Computed values

Calculations on tetragonal Ca₂IrCuN (P4/mmm) with r2SCAN yield a CIELAB lightness L* of 77, an a* coordinate in CIELAB color space of 2, a colour coordinate b* of -3 and a colour coordinate C* (CIELAB) of 3.